First-principles data

Er (P63/mmc)
functional: r2SCAN
remark: 4f moments left out
spin moment of Er: 0.34 μB
experimental value: ordered moment = 9 μB (hcp, for Er, neutron diffraction)